First-principles data

At the DFT-LDA level, neutral Sc_In (site 3 of 4) in scandium indium gallium nitride ScIn4GaN6 (Cm, #8) (36-atom cell, from the pure elements) (remark: doubtful: it includes the strain energy of another functional's geometry) shows a formation energy of -3.46 eV.